According to r2SCAN, a Sb_Te center (site 5 of 5) in SnZr₄Se₅Te₅ (P3m1) (1 in 15) has a near-Fermi-level density of states (DOS, window half-width ≈ 0.4 eV) of 0.246 states/eV per atom.